{"compound": "alpha-Si3N4", "space_group": "P31c", "system": "Mn_Si center, on the 6c site with 4 N neighbours at a mean 1.74 Å", "method": "r2SCAN", "m_loc(Mn), q = -1, PAW-sphere projection [Bohr magnetons]": 3.55, "m_loc(Mn), q = -2, PAW-sphere projection [Bohr magnetons]": 4.28}